Computed values

- rhombohedral PbSnTe<sub>2</sub> (space group R3m): r²SCAN+rVV10 DOS effective mass m<sub>d</sub>* of the conduction band 0.86 m₀, N<sub>c</sub> at room temperature 2e+19 cm^-3, energy separation between the two lowest conduction bands 1.83 eV, hole mass 0.34 m₀, m*<sub>DOS</sub>,h 1.8 m₀, VB effective density of states at room temperature 6e+19 cm^-3; vs experiment: Pb0.50Sn0.50Te (alloy): hole mass = 0.385 m_e (4.5e+20 carriers per cm³, 77 K, electric susceptibility mass, p-type, infrared reflectivity)
- Nb3MoMn8 (space group P1): DFT-r2SCAN net magnetic moment μ 0.0 Bohr magnetons per atom
- orthorhombic BaCaPtGa (space group Amm2): DFT-r2SCAN ρλ product along the least favorable axis 45.0 ×10⁻¹⁶ Ω m²
- CaAgF6 (space group P-1): r²SCAN with spin–orbit coupling m<sub>orb</sub>(Ag) for M ∥ [1 0.80 0.70] 0.005 μB, m<sub>orb</sub>(Ag) for M ∥ [−0.35 1 −0.91] 0.057 μB
- monoclinic CsTlPuSe<sub>3</sub> (space group P2<sub>1</sub>/m): DFT-HSE06 theoretical band gap E<sub>g</sub> 0.9 eV
- monoclinic Zr<sub>4</sub>Ti<sub>2</sub>Ga<sub>3</sub>C<sub>3</sub> (space group C2/c): DFT-r2SCAN D(E<sub>F</sub>) 0.42 per eV per atom
- LaCu2Sn (space group Pmmn): DFT-r2SCAN bulk modulus B 78 GPa
- trigonal CsPtAtO<sub>6</sub> (space group P312): DFT-r2SCAN formation energy from the elements -0.7 eV per atom
- tetragonal Ni<sub>12</sub>In<sub>3</sub>Sb (space group P4/mmm): DFT-r2SCAN total DOS at the Fermi energy calculated with SOC 0.66 per eV per atom
- triclinic C<sub>15</sub>H<sub>12</sub>BrN<sub>3</sub>O (space group P-1): r²SCAN+rVV10 minimum C–H interatomic distance 1.08 angstrom, minimum C–O interatomic distance 1.22 angstrom, first-neighbor distance r(N–N) 1.30 angstrom, minimum C–N interatomic distance 1.36 angstrom, first-neighbor distance r(C–C) 1.38 angstrom, minimum C–Br interatomic distance 1.90 angstrom
- monoclinic HfMoO<sub>4</sub> (space group C2/m): r²SCAN+U effective electron mass at 36° to the ab-plane normal 1.4 m₀, electron effective mass along b 3.3 m₀, electron effective mass m<sub>e</sub>* at 36° from a 10 m₀
- orthorhombic SrCu<sub>4</sub>Si (space group Cmmm): DFT-r2SCAN ρλ product along the least favorable axis 15.8 ×10⁻¹⁶ Ω m²
- tetragonal CuMg<sub>14</sub>MnO<sub>16</sub> (space group P4/mmm): r²SCAN+U formation energy from the elements -2.8 eV per atom
- rhombohedral Gd<sub>2</sub>H<sub>4</sub>Se (space group R-3m): DFT-r2SCAN average partial charge on gadolinium by Bader partitioning 1.86 e, average partial charge on hydrogen by Bader partitioning -0.62 e, average partial charge on selenium by Bader partitioning -1.22 e
- monoclinic NbVO<sub>5</sub> (space group P2<sub>1</sub>/c): DFT-r2SCAN energy separation ΔE to the next valence band 0.00 eV
- Sc3Mg2Ni2 (space group Cmmm): DFT-r2SCAN volume scaling exponent of the magnetic moment 0.86, bulk modulus B 63.8 GPa